Computed values

We ran HSE06 hybrid DFT on YRhZn₂Cd₂ [Imm2, No. 44] (remark: doubtful: it includes the strain energy of another functional's geometry) and found that its mixing enthalpy with respect to F-43m YRhZn₄ and F-43m YRhCd₄ is 33.66 meV/atom.